DFT results

According to LDA, Ti3Ir2Pt (P4/mmm) (+2.4% biaxial strain in the (001) plane) has an average DOS within approximately ±0.2 eV of the Fermi level of 1.091 states/eV per atom, a strain energy of 15.07 meV atom⁻¹ and a mean in-plane stress σ_∥ (positive = tensile) of 5.489 GPa.
According to HISS, rhombohedral TlErTe2 (R-3m) (remark: not the ground state; doubtful: the run may have ended in a false, metastable or unconverged electronic or spin state) has an average DOS within approximately ±0.2 eV of the Fermi level of 1.010 states/eV per atom, a spin polarisation near the Fermi level of -73.65 % and a largest local magnetic moment (spin contribution) of 2.449 μB.
According to r2SCAN, tetragonal Mo2RuNi (I4/mmm) has an average DOS within approximately ±0.2 eV of the Fermi level of 0.508 states/eV per atom, an average v_F of 6.524 10⁵ m/s, an unscreened plasma energy averaged over polarisation directions of 6.837 eV, an ω_p (basal plane) of 7.219 eV, a c-axis Drude plasma frequency of 6.001 eV and an orientationally averaged ρλ figure of merit of 7.795 10⁻¹⁶ Ω m².
At the HSE06 level, tetragonal Ti2Ag (I4/mmm) shows an average DOS within approximately ±0.2 eV of the Fermi level of 0.374 states/eV per atom and an average v_F of 5.282 10⁵ m/s.
At the PBEsol+D3(BJ) level, cubic SrAg5 (F-43m) shows an average DOS within approximately ±0.2 eV of the Fermi level of 0.464 states/eV per atom.
At the r2SCAN level, rhombohedral ordered Sn0.5Ge0.125Si0.375 (R3m) (+2.25% shear deformation between [1-100] and [0001]) (remark: doubtful) shows an average DOS within approximately ±0.2 eV of the Fermi level of 0.166 states/eV per atom.
At the BLYP level, tetragonal ZrTiPd (P4/nmm) shows an average DOS within approximately ±0.2 eV of the Fermi level of 0.987 states/eV per atom.
According to r2SCAN, tetragonal LaY4Cu (P4/mmm) has an average DOS within approximately ±0.2 eV of the Fermi level of 1.548 states/eV per atom, an unscreened plasma energy averaged over polarisation directions of 3.311 eV, an ω_p (basal plane) of 3.770 eV, a c-axis Drude plasma frequency of 2.111 eV, an orientationally averaged ρλ figure of merit of 13.56 10⁻¹⁶ Ω m² and a product of resistivity and electron mean free path in the ab plane of 11.13 10⁻¹⁶ Ω m².